{"formula": "sodium telluride(110) surface", "sg": "Fm-3m", "case": "10.4 Å film", "xc": "HSE06@PBE", "calculated min. direct gap [eV]": 2.815}
{"formula": "calcium fluoride", "case": "(010) slab, about 8 Å thick, with Cl for the outermost F", "xc": "PBE0@PBE", "calculated min. direct gap [eV]": 5.870}